Computed values

InGaZnO$_{4}$ in the amorphous phase, 15 O atoms (those within 4 Å of the defect) at an O vacancy holding one H (charge -1; as H on metal; the missing O was bonded to 1 In, 1 Ga and 2 Zn; nearest metals Ga at 2.0 Å, In at 2.1 Å, Zn at 2.3 Å, Zn at 2.4 Å and In at 3.6 Å) by DFT-r2SCAN (remark: not checked against measurements; a learned potential made the glass; it may ionize in a larger cell; metals trap two of the electrons, and in HSE06 such forms are almost never as stable as charge +1; without the cell's charged background, about 0.2 eV higher per unit of positive charge) -> mean O 1s binding energy shift in the initial-state approximation, relative to the same atoms without the defect -0.12 eV